Simulation summary

Formula, Symmetry, System, Theory, Result
rhombohedral Mg3In2Se6, #166, "temperature: 900, bands: hse06, carriers: electrons, doping: 19", "AMSET without the carriers' screening of phonons (r²SCAN's bands fitted to HSE06's, with spin-orbit coupling)", "Seebeck coefficient calculated with AMSET at 900 K and an electron concentration of 10¹⁹ cm⁻³ -219 μV K⁻¹; maximum n-type power factor at 900 K (AMSET) 2.5 μW/(cm K²); AMSET power factor at 900 K and optimal electron doping along the most favourable axis 3.6 μW/(cm K²); thermoelectric power factor (PF) anisotropy ratio, best/worst axis, with electron doping optimised for the best axis (AMSET, T = 900 K) 11.8; maximum figure of merit zT under electron doping at 900 K using an assumed lattice thermal conductivity 0.19"
tetragonal Li2HgSiTe4, #121, -, "AMSET without the carriers' screening of phonons (r²SCAN's bands fitted to HSE06's, with spin-orbit coupling)", Seebeck coefficient calculated with AMSET at 900 K and an electron concentration of 10¹⁹ cm⁻³ -328 μV K⁻¹; polar optical phonon scattering rate of electrons in the pure crystal at 900 K 187.4 per ps; fraction of electron scattering due to polar phonons in the pure crystal at 900 K 89 %